{"formula": "CsNaCl2", "sg": "Cmcm", "xc": "PET-MAD-S 1.6 (machine-learned potential)", "remark": "without LO-TO splitting", "ω_max(Γ) [1/cm]": 216}
{"formula": "Li₂MnF₆ (lithium manganese fluoride)", "sg": "No. 163", "xc": "HSE03", "magnetic moment per atom [μB per atom]": 0.3}